bare Rh(111), ordered monolayer of the thiol C8H18S (R-SH → RS* + ½ H2, R = octyl), 5.36 molecules per nm², 1 per cell
functional: r²SCAN+rVV10 on rev-vdW-DF2 geometries
remark: this kind of calculation missed its lab check; such changes were mostly too negative
work function shift relative to the uncoated surface: -1.96 eV

Te-substituted Pca2₁ ZrO2, 3.12% of cation sites, 0 GPa, one Zr31TeO64 quasirandom supercell, lowest of the unconstrained ferroelectric switching paths found, 32 formula units
functional: DFT-LDA
remark: not checked against measurements
polarization switching barrier: 38.9 meV per formula unit

4H-SiC [P63mc], vacancy of C next to a vacancy of Si, 4H polytype, charge +1, spin 3/2, on the hexagonal site of C and the hexagonal site of Si, about C3v symmetry, nucleus: Si with 4 C at 1.88 to 1.89 Å, 3.58 Å from the atom with the most spin, mean of 3 alike
functional: DD-PBE0 on HSE06 geometries
remark: a state with opposed spins is lower; not HSE06's ground state; the isotropic part lacks core polarization
²⁹Si isotropic hyperfine coupling constant: 0.68 MHz
anisotropic ²⁹Si hyperfine constant b (A∥ = a + 2b): -0.11 MHz

gaseous SiH3(SH)⁻, doublet, anion of: (sulfanyl)silane
functional: ωB97X-D3(BJ)
remark: the ion is at best metastable
widest angle at silicon between Si–H and Si–S bonds: 159 degrees

bare (0001) surface of α-Al2O3, Cl atom (in Cl3Hf; bonded to Hf, and to Al of the surface; Cl-Hf 2.67 Å, Cl-surface Al 2.30 Å) of the adsorbed product of the step HfCl4 → HfCl3* + Cl*, coverage 0.73 × 10¹⁴ cm⁻²
functional: r²SCAN ΔSCF on r²SCAN+rVV10 geometries
remark: its lab check passed, but had no case like this; the product may have lower forms
Cl 2p3/2 BE (vs. E_vac of the adsorbate-free surface, one-point calibration to experiment): 204.19 eV

otherwise H-covered Ge(110), band of the antisymmetric stretch of H bonded to Ge and Si (one mode per cell) at the reacting site after the step SiH3* → SiH* + H2(g) (at two bonded surface atoms (Ge-SiH3 and Ge-H)), 1.4 nm² cell
functional: rev-vdW-DF2
remark: the product may have lower forms
ν̃_harm: 1248 1/cm

amorphous In-Ga-Zn oxide (In:Ga:Zn = 1:4:1), Ga atom (bonded to 6 O; 2.56 Å from the defect) at an O vacancy holding two H (charge +2; as one H on metal and a hydroxyl; the missing O was bonded to 3 Ga; nearest metals Ga at 1.8 Å, Ga at 2.4 Å, Ga at 2.8 Å, Ga at 2.9 Å and Ga at 3.1 Å)
functional: HSE06 on r²SCAN geometries
remark: such values missed their lab check; a learned potential made the glass
⁷¹Ga C_Q: -12.1 MHz

2H-MoSe2 (P63/mmc) with Br on 1.56% of the Se sites (5.0×10²⁰ cm⁻³), bulk layered crystal, periodic array of neutral dopants, at the undoped r2SCAN+rVV10 lattice, no spin-orbit coupling
functional: r²SCAN on r²SCAN+rVV10 geometries
remark: the same calculation in HSE06 missed its lab check
free-carrier optical mass for light polarised along c (rigid-band host, equal electron concentration): 0.609 m0
free-carrier optical mass for light polarized perpendicular to c (rigid-band host, equal electron concentration): 0.703 m0

amino-functionalized (001) facet of monoclinic-phase HfO2, carrying 3.8 NH2 bridges and 3.8 OH bridges per nm², Cl atom (bonded to Hf of the surface; accepting an H bond from N, accepting an H bond from O) of reacted SiMe3Cl (split into C3H9Si (on N) and Cl (on Hf)), coverage 0.95 × 10¹⁴ cm⁻²
functional: r²SCAN on r²SCAN+rVV10 geometries
remark: the surface is metastable, as it has a lower form; other products may be lower
ground-state QTAIM charge of Cl: -0.74 e
q_Bader(Cl) with the core hole (hole charge included): 0.03 e
number of electrons gained by the adsorbate on core-hole formation from Bader analysis, which overestimates the charge transfer: 0.20

free-standing (100) slab of tetragonal (P42/nmc) ZrO2 with 8 cation layers, Miller indices referred to a 3.6 × 3.6 × 5.2 Å cell, under +1.5% biaxial strain, clean surfaces
functional: HSE06 on r²SCAN+rVV10 geometries
remark: not checked against measurements
ΔE_bulk of the parent crystal at the same strain vs. the strain-free m-phase (P21/c): 110.8 meV per cation

cyclo[CH(CH2CH3)CH2CH2CH2CH2CH2](ads) on Ru(10-11)
functional: rev-vdW-DF2
remark: this method missed its lab check
adsorption energy ΔE_ads (exothermic negative): -0.98 eV
formation energy relative to CH4(g) and H2(g): 4.02 eV

trisilylamine adsorbed on bare Cu2O(111), coverage 0.81 per nm², reacted: split into Si3NH8 (on Cu and O) and H (on Cu), 1 Si-H bond opened
functional: ωB97M-V//r²SCAN+rVV10
remark: not checked against measurements; the surface is metastable, as it has a lower form; other products may be lower
reactive adsorption energy E_ads vs. gas-phase adsorbate (more negative = stronger binding): -3.29 eV

W(110) (clean surface), butanethiol adsorbed, 1.13 nm² periodic slab model
functional: r²SCAN+rVV10
adsorption-induced dipole moment per cell, positive if its positive end points away from the surface: 0.64 e Å
work function change ΔΦ on adsorption: -1.04 eV
ΔZPE for adsorption: 0.03 eV
entropy change upon adsorption within the harmonic approximation, T = 250 °C, p = 1 bar: -194 J/(mol K)

reaction AlH2(Cp)* → AlH2* + (Cp)* on Al-terminated Al3Ta(110)
functional: r²SCAN+rVV10//rev-vdW-DF2
remark: this method puts whole depositions too far uphill
ΔE of reaction with adsorbates at infinite separation: 0.83 eV

C [Fd-3m], As on C's site next to O on C's site, in its lowest form at each charge
functional: r2SCAN meta-GGA
remark: the pair may not be bound; one charge would lose its carrier to a band
(+/2+) level relative to the valence band maximum: -0.02 eV
d(ET − EV)/dp, +2/+1 level: -6 meV/GPa
d[EC − ε(+2/+1)]/dP: 11 meV/GPa

pre-reactive complex in the gas-phase reaction of MoOCl4 with Si(OCH3)(OSiH3)3 to form MoO(OSi(OSiH3)3)Cl3 and CH3Cl, singlet; second reactant: a molecular model of a methoxy group; surface modeled: silica
functional: ωB97X-D3(BJ)
entropy difference ΔS vs. free reactants (298 K, 1 bar): -212.7 J/(mol K)
total Hirshfeld charge of the reactant 1 fragment: 0.05 e

a-InGaZnO (In:Ga:Zn = 3:1:2), O atom (bonded to 3 In and 1 Zn; 3.38 Å from the defect) at an O vacancy (charge +2; the missing O was bonded to 1 In, 1 Ga and 2 Zn; nearest metals Zn at 2.3 Å, In at 2.7 Å, Zn at 2.7 Å, Ga at 2.9 Å and Ga at 3.3 Å)
functional: HSE06 on r²SCAN geometries
remark: such values missed their lab check; a learned potential made the glass
¹⁷O NMR quadrupolar coupling parameter C_Q: 3.02 MHz

low-cristobalite SiO2 (101) facet terminated by single silanols at 4.9/nm², C atom (in a molecule with no bond to the surface; bonded to 3 H and O) of intact adsorbed SiMe3(OMe), coverage 0.61 × 10¹⁴ cm⁻²
functional: r²SCAN on r²SCAN+rVV10 geometries
ground-state QTAIM charge of C: 0.43 e
q_Bader(C) with the core hole (hole charge included): -0.59 e
number of electrons gained by the adsorbate on core-hole formation from Bader analysis, which overestimates the charge transfer: 0.06

Si2N2O (amorphous), reaction Si-N + H2O → Si-OH + H-N of one molecule with one Si-N bond, attack at the Si of one SiN4 unit, 1.75 Å bond taken as typical, leaving N shared by 3 Si at 90° and 151° to this bond
functional: rev-vdW-DF2 on r²SCAN+rVV10 geometries
remark: the same calculation in r2SCAN+rVV10 missed its lab check on reaction energies; a learned potential made the glass
reaction energy relative to the gas-phase molecule and the pristine glass (negative = exothermic): 1.06 eV

Li2PtIn [No. 216], relaxed using the r2SCAN functional
functional: LAK
average Fermi velocity: 10.3 ×10⁵ m/s

CH3I(ads) → CH3(ads) + I(ads) on Si-terminated tetragonal MoSi2(112)
functional: RPBE//rev-vdW-DF2
remark: not checked against measurements
ΔE of reaction with adsorbates at infinite separation: -2.12 eV

SiH2OC(CH3)(CHC(CH3)(O))* → SiHOC(CH3)(CHC(CH3)(O))* + H* on Si-terminated CoSi2(111)
functional: RPBE//rev-vdW-DF2
remark: not checked against measurements
ΔE of reaction with adsorbates at infinite separation: -0.36 eV

wurtzite-structure GaN containing 16.7 at.% zinc and 16.7 at.% silicon relative to total cations, (0001) growth plane, -2% biaxial strain, disorder represented by a single quasi-random Ga32Zn8Si8N48 supercell
functional: r²SCAN+rVV10
remark: this method missed its lab check
ε∞,⊥: 5.19
electronic contribution-only relative permittivity ε∞,33, 3 ∥ c: 5.52

wurtzite ZnO, nitrogen interstitial, q = +2, S = 1/2, approximate Cs symmetry
functional: DD-PBE0 on HSE06 geometries
remark: this charge is never the stable one
spin population summed over all N atoms: 0.66 electrons
spin population summed over all O atoms: 0.32 electrons
spin population summed over all Zn atoms: 0.03 electrons

Be–Os pair (neutral atoms, isolated), ΔE = E_pair − ΣE_atom, lowest electronic state identified
functional: scalar-relativistic ωB97M-V
remark: not checked against measurements
pair potential V(r) at r = 0.45 Å: 662.3 eV
pair potential V(r) at r = 0.5 Å: 482.7 eV
pair potential V(r) at r = 0.6 Å: 270.8 eV

second transition state in the aqueous cleavage of the Si-C bond of Si(OH)3-CH2SiH3 (a cluster model of SiC or SiCO) by F⁻, 4 further explicit waters, etchant at 1 mol/L, associative path; at this point: Si-C breaks and H transfer
functional: B3LYP-D4/C-PCM
Si-C bond distance (bond to the leaving group): 2.799 Å
imag. freq. (abs. value): 306 1/cm

Si(100)-(2×1), with one H on each dimer atom, etch step F2(g) → F (on a further Si) + F (on its neighbour Si), with the surface's Si-Si and Si-Si parted (the first reaction of F2 near the Si-Si back bond of (*Si)2(*SiH)SiH), 1.18 nm² cell
functional: ωB97M-V//r²SCAN+rVV10
remark: not checked against measurements
energy of reaction, separated reactants to product: -6.11 eV

Si-Si dimer bond cleavage by aqueous HF2⁻ at SiF-Si in the H-terminated nine-atom Si(100) cage cluster model of silicon, 3 additional explicit water molecules, 1 M etchant, associative mechanism
functional: LC-ωPBE-D3(BJ)/SMD//B3LYP-D4
remark: this method missed its lab check
complexation free energy at 25 °C (reactant complex minus separated reactants): 32.7 kJ mol⁻¹
Gibbs energy of activation Δ‡G for TS1 measured from the isolated reactants (formation of the Si-F bond, 25 °C): 52.6 kJ mol⁻¹
G_rel of the 1st intermediate (adduct, T = 25 °C, referenced to separated reactants): 40.5 kJ mol⁻¹
Gibbs free energy of TS2 (Si–Si bond cleavage) relative to the separated reactants at 25 °C: 61.5 kJ mol⁻¹
ΔG of the second intermediate vs. separated reactants (bond broken, new group bound to the center, 25 °C): 65.9 kJ mol⁻¹
Gibbs energy ΔG at 25 °C of the third TS referenced to the separated reactants (Si–O bond formation accompanied by 2 hydrogen transfers): 76.9 kJ mol⁻¹

[Pt(OH)4(H2O)2]⁰(aq), geometry: octahedral, multiplicity: 1
functional: B3LYP-D4/C-PCM with 12 explicit outer waters
d_avg(Pt–OH): 2.004 Å
mean Pt–O(H2O) bond length: 2.076 Å
mean number of H-bonds donated by the solute to the outer waters: 6.3
⟨nHB⟩ accepted from outer-shell waters: 8.3

Ne–Sr pair (neutral atoms, isolated), b = 0 trajectory on the lowest electronic state found, as a function of relative translational energy
functional: scalar-relativistic MP2
remark: not checked against measurements
distance of closest approach r0 at E = 1 eV: 2.135 Å
distance of closest approach r0 at E = 3 eV: 1.825 Å
distance of closest approach r0 at E = 10 eV: 1.515 Å
distance of closest approach r0 at E = 30 eV: 1.225 Å
distance of closest approach r0 at E = 100 eV: 0.911 Å
distance of closest approach r0 at E = 300 eV: 0.684 Å

a-InGaZnO4 (cooling rate 270 K/ps), O atom (bonded to 3 In and 1 Zn; 2.98 Å from the defect) at interstitial H (charge +1; as a hydroxyl; nearest metals Zn at 2.4 Å, Zn at 2.5 Å, Ga at 2.6 Å, In at 2.8 Å and Zn at 2.8 Å)
functional: r2SCAN meta-GGA
remark: not checked against measurements; a learned potential made the glass; includes a lasting rearrangement of the glass; without the cell's charged background, about 0.2 eV higher per unit of positive charge; with the core hole its sign may differ
O 1s XPS binding energy shift (initial-state approximation) referenced to the mean of all O sites in the defect-free film: 0.27 eV
initial-state chemical shift of the O 1s XPS binding energy from the same atom's defect-free value: -0.03 eV

TiSi [No. 62], free-standing (100) slab, 1.3 nm thick,, 16-atomic-layer slab, both surfaces Ti-terminated, unrelaxed spacing of 0.86 Å to the subsurface Si layer, T = 300 K, transport along [001]
functional: r2SCAN meta-GGA
remark: not checked against measurements; very sensitive to the Fermi level
width-normalised Sharvin conductance GSh/W: 3.00 G₀/nm
area-specific ballistic conductance G_bal/A: 0.178 ×10¹⁵ S/m²
bulk-normalized ballistic conductance per area: 0.769
σ/σ_bulk (same constant τ): 0.477